With DFT-r2SCAN, we obtain for PtScSi<sub>2</sub> (Pnma, no. 62) a phonon-limited resistivity at room temperature along the most conductive direction (r2SCAN) of 25.94 micro-ohm cm, a resistivity ratio of the least conductive to the most conductive direction at the r2SCAN level of 3.13, a ρ<sub>ph</sub>(77 K) from Ziman's formula with r2SCAN of 5.91 micro-ohm cm, a temperature coefficient of the phonon-limited resistivity at room temperature in r2SCAN of 0.381 % per K, a τ<sub>Drude</sub> (300 K, r2SCAN) of 8.7 fs and a r2SCAN plasma frequency of 3.52 eV.